Computed values

thermal ALD of Ru on Ru(0001) using Ru(CH2CHCHCH2)(CO)3 and O2, doses: 10 Pa for 2 s then 100 Pa for 10 s, with 5 s purges / a mean-field microkinetic model on optB88-vdW//rev-vdW-DF2 (worse than guessing on published processes) (remark: this model missed its lab check; the precursor already loosens a ligand as it lands; the model has no sink for the precursor's carbon, so any that stays limits growth; no growth of Ru, with solid C favoured; that may be false, as this functional puts deposition too far uphill) / net Ru GPC at 100 °C: 0.00 atoms/nm²